DFT results

Q: What does DFT-r2SCAN give for the Sc_{Hf}–Y_{Hf} pair in hafnium zirconate (HfZrO4) (space group Pc) (ordered arrangement of the alloy atoms)?
A: The ε(0/−2) − Ev is 0.16 eV.

Q: What does DFT-HSE06 give for the B_{Ge}–Vac_{Ge} pair in zinc-blende SiGe (space group F-43m) (ordered arrangement of the alloy atoms) (remark: B_Ge–v_Ge(-2) can rearrange into a lower defect; v_Ge(-3) can rearrange into a lower defect)?
A: The binding energy Eb for Fermi energy at the conduction band edge (energy cost of separating the pair) is -0.46 eV.